CrAcPoO$_6$ in P$\bar{3}$1c, No. 163 | r²SCAN | average QTAIM atomic volume of Cr 7.3 Å³ | average QTAIM atomic volume of Ac 22.8 Å³ | average QTAIM atomic volume of Po 12.5 Å³ | average QTAIM atomic volume of O 15.0 Å³
Ag$_6$PdCa$_2$ in C2/m, No. 12 | r²SCAN | average QTAIM atomic volume of Ca 14.1 Å³ | average QTAIM atomic volume of Pd 24.4 Å³ | average QTAIM atomic volume of Ag 21.4 Å³
Bi$_2$ZnCa in I4/mmm, No. 139 | r2SCAN+rVV10 | average QTAIM atomic volume of Ca 15.3 Å³ | average QTAIM atomic volume of Zn 18.6 Å³ | average QTAIM atomic volume of Bi 37.2 Å³
LaSr$_2$KTe$_4$ in P2/m, No. 10 | r2SCAN+rVV10 | average QTAIM atomic volume of K 20.4 Å³ | average QTAIM atomic volume of Sr 20.8 Å³ | average QTAIM atomic volume of La 24.4 Å³ | average QTAIM atomic volume of Te 52.5 Å³
Ga$_3$W$_2$Nb$_4$C$_3$ in C2/c, No. 15 | r²SCAN | average QTAIM atomic volume of Nb 13.4 Å³ | average QTAIM atomic volume of W 14.9 Å³ | average QTAIM atomic volume of Ga 17.8 Å³ | average QTAIM atomic volume of C 10.3 Å³
Cu$_3$KF$_9$ in Amm2, No. 38 | r²SCAN | average QTAIM atomic volume of K 22.5 Å³ | average QTAIM atomic volume of Cu 7.3 Å³ | average QTAIM atomic volume of F 14.2 Å³
PdCuAgF$_6$ in P4$_2$nm, No. 102 | r2SCAN+U | average QTAIM atomic volume of Ag 16.1 Å³ | average QTAIM atomic volume of Cu 9.2 Å³ | average QTAIM atomic volume of Pd 13.7 Å³ | average QTAIM atomic volume of F 13.3 Å³
Ga2Cr4O9 in P-3c1 | r2SCAN+U | average QTAIM atomic volume of Ga 7.0 Å³ | average QTAIM atomic volume of Cr 7.7 Å³ | average QTAIM atomic volume of O 11.2 Å³
PdCdAg$_2$F$_6$ in C2/m, No. 12 | r²SCAN | average QTAIM atomic volume of Ag 18.8 Å³ | average QTAIM atomic volume of Cd 14.5 Å³ | average QTAIM atomic volume of Pd 16.0 Å³ | average QTAIM atomic volume of F 12.7 Å³
Al3B4O12Pr in C2/c, no. 15 | r²SCAN | average QTAIM atomic volume of Pr 16.1 Å³ | average QTAIM atomic volume of Al 3.2 Å³ | average QTAIM atomic volume of B 1.4 Å³ | average QTAIM atomic volume of O 12.8 Å³
Ni2In-type GaNiMn | r²SCAN | average QTAIM atomic volume of Mn 11.5 Å³ | average QTAIM atomic volume of Ni 13.6 Å³ | average QTAIM atomic volume of Ga 13.8 Å³
GdSb$_2$O$_4$I in P4/mmm, No. 123 | r²SCAN | average QTAIM atomic volume of Gd 13.8 Å³ | average QTAIM atomic volume of Sb 18.5 Å³ | average QTAIM atomic volume of O 13.2 Å³ | average QTAIM atomic volume of I 37.6 Å³
AlLa$_4$ in I4/m, No. 87 | r²SCAN | average QTAIM atomic volume of La 30.9 Å³ | average QTAIM atomic volume of Al 35.2 Å³
SnGaAg$_2$Te$_4$ in Fmm2, No. 42 | r2SCAN+rVV10 | average QTAIM atomic volume of Ag 25.2 Å³ | average QTAIM atomic volume of Ga 18.5 Å³ | average QTAIM atomic volume of Sn 29.9 Å³ | average QTAIM atomic volume of Te 40.1 Å³
Al$_9$Zn$_2$La$_3$ in Immm, No. 71 | r²SCAN | average QTAIM atomic volume of La 23.1 Å³ | average QTAIM atomic volume of Zn 20.8 Å³ | average QTAIM atomic volume of Al 19.9 Å³
Al$_2$Au$_5$Y in Immm, No. 71 | r²SCAN | average QTAIM atomic volume of Y 16.1 Å³ | average QTAIM atomic volume of Au 24.5 Å³ | average QTAIM atomic volume of Al 7.2 Å³
Fe$_3$ZnSr$_4$O$_{12}$ in Im$\bar{3}$m, No. 229 | r2SCAN+U | average QTAIM atomic volume of Sr 15.2 Å³ | average QTAIM atomic volume of Zn 7.7 Å³ | average QTAIM atomic volume of Fe 6.4 Å³ | average QTAIM atomic volume of O 11.8 Å³
Eu2BiS4 in Pnma | r²SCAN | average QTAIM atomic volume of Eu 18.8 Å³ | average QTAIM atomic volume of Bi 21.9 Å³ | average QTAIM atomic volume of S 27.9 Å³
GaZn$_2$F$_8$ in P$\bar{1}$, No. 2 | r2SCAN+rVV10 | average QTAIM atomic volume of Zn 8.0 Å³ | average QTAIM atomic volume of Ga 6.7 Å³ | average QTAIM atomic volume of F 13.2 Å³
Y2ScSe3 in Immm | r²SCAN | average QTAIM atomic volume of Y 15.9 Å³ | average QTAIM atomic volume of Sc 12.2 Å³ | average QTAIM atomic volume of Se 30.9 Å³
Ni3As2 in Ibam | r²SCAN | average QTAIM atomic volume of Ni 11.1 Å³ | average QTAIM atomic volume of As 16.3 Å³
ZnCu$_5$Mg$_2$ in P4/mmm, No. 123 | r²SCAN | average QTAIM atomic volume of Mg 5.3 Å³ | average QTAIM atomic volume of Cu 16.1 Å³ | average QTAIM atomic volume of Zn 15.0 Å³
Mg3CrN4 in Pmn21 | r²SCAN | average QTAIM atomic volume of Mg 5.3 Å³ | average QTAIM atomic volume of Cr 7.5 Å³ | average QTAIM atomic volume of N 18.1 Å³
GdGaO3 in R-3c | r²SCAN | average QTAIM atomic volume of Gd 14.2 Å³ | average QTAIM atomic volume of Ga 6.6 Å³ | average QTAIM atomic volume of O 11.7 Å³
Pd$_4$TiZr$_2$As$_4$ in Pm, No. 6 | r²SCAN | average QTAIM atomic volume of Zr 13.9 Å³ | average QTAIM atomic volume of Ti 10.9 Å³ | average QTAIM atomic volume of Pd 18.3 Å³ | average QTAIM atomic volume of As 20.9 Å³
AlPdTh in P$\bar{6}$2m, No. 189 | r²SCAN | average QTAIM atomic volume of Th 23.0 Å³ | average QTAIM atomic volume of Pd 26.1 Å³ | average QTAIM atomic volume of Al 15.1 Å³
Au$_6$Ca$_2$Si in Fm$\bar{3}$m, No. 225 | r²SCAN | average QTAIM atomic volume of Ca 13.3 Å³ | average QTAIM atomic volume of Au 24.5 Å³ | average QTAIM atomic volume of Si 9.5 Å³
La4Mg3Zn in P4/mmm | r²SCAN | average QTAIM atomic volume of La 30.9 Å³ | average QTAIM atomic volume of Mg 29.4 Å³ | average QTAIM atomic volume of Zn 29.2 Å³
Sc3Zr8 in C2/m | r²SCAN | average QTAIM atomic volume of Sc 13.9 Å³ | average QTAIM atomic volume of Zr 27.1 Å³
Li$_6$FeV$_3$P$_6$O$_{24}$ in P1, No. 1 | r2SCAN+U | average QTAIM atomic volume of Li 3.5 Å³ | average QTAIM atomic volume of Fe 7.6 Å³ | average QTAIM atomic volume of V 8.0 Å³ | average QTAIM atomic volume of P 2.8 Å³ | average QTAIM atomic volume of O 15.6 Å³
Sn$_3$AsSe$_2$ in C2/c, No. 15 | r2SCAN+rVV10 | average QTAIM atomic volume of Sn 22.8 Å³ | average QTAIM atomic volume of As 27.0 Å³ | average QTAIM atomic volume of Se 28.9 Å³
AuPdRhLa$_2$ in P2$_1$/m, No. 11 | r²SCAN | average QTAIM atomic volume of La 22.4 Å³ | average QTAIM atomic volume of Rh 23.0 Å³ | average QTAIM atomic volume of Pd 24.3 Å³ | average QTAIM atomic volume of Au 30.6 Å³